Simulation summary

A Cl atom (bonded to In of the surface; accepting an H bond from O) of reacted HCl (split into Cl (on In) and H (on O)) on amorphous InGaZnO4 surface at a coverage of 6.9 OH per nm² (surface coverage 0.86 nm⁻²) was studied in r2SCAN ΔSCF on r2SCAN+rVV10 geometries (remark: its lab check passed, but had no case like this; one small patch, and a learned potential made the glass; the surface is metastable, as it has a lower form; other products may be lower), where its Cl 2p3/2 core-level binding energy (CLBE, from the surface's pre-adsorption vacuum level, aligned to one measured peak) equals 203.46 eV.
the reaction C2H5* → CH3* + CH2* on Mo/N-terminated β-Mo2N(001) was studied in optB88-vdW//rev-vdW-DF2 (remark: not checked against measurements), where its reaction energy with each species adsorbed separately equals -0.02 eV.